DFT results

Fe6Al3V2Si [Cmmm, no. 65] / DFT (PBEsol) / E_f: -0.52 eV atom⁻¹
KMgCuSe2 [P2/c, no. 13] / PET-OMat-S (machine-learned potential) / E_f: -0.92 eV atom⁻¹
KYO2 [P63/mmc] / hybrid DFT (HSE06) / E_f: -2.85 eV atom⁻¹
PbCd2STe2 [P3m1] / DFT (r2SCAN) / E_f: -0.53 eV atom⁻¹
YSc2AlN4 [R3m, no. 160] / PET-OMAD-S (machine-learned potential) / E_f: -1.75 eV atom⁻¹
Na2ScInI6 [R3, no. 146] / DFT (LDA) / E_f: -1.36 eV atom⁻¹
HfSTe [C2/m, no. 12] / SevenNet-l3i5 (machine-learned potential) (remark: doubtful: it includes the strain energy of another functional's geometry) / E_f: -1.19 eV atom⁻¹
HfTi3C2 [Pm, no. 6] / hybrid DFT (HSE06) / E_f: -0.75 eV atom⁻¹
CrCo5 [Cmmm, no. 65] / AM05 (remark: doubtful: it includes the strain energy of another functional's geometry) / E_f: 0.04 eV atom⁻¹
TiWCAs [P63mc] / hybrid DFT (HSE06) / E_f: -0.57 eV atom⁻¹
FeGeN2 [P63/mmc, no. 194] / DFT (PBEsol) / E_f: 0.16 eV atom⁻¹
AgSbSn [I4mm, no. 107] / PET-MAD-S 1.6 (machine-learned potential) / E_f: 0.20 eV atom⁻¹